Calculated properties

Sn at a symmetric tilt GB (Σ11, GB plane (332), rotation axis [1$\bar{1}$0]) in Mo (bcc), substitutional at Mo site, 1.07 solute atoms/nm² by DFT (r2SCAN) → shortest Sn-Mo distance 2.77 Å, Bader charge of the Sn solute -0.16 e, expansion normal to the boundary, relative to the clean one 0.03 Å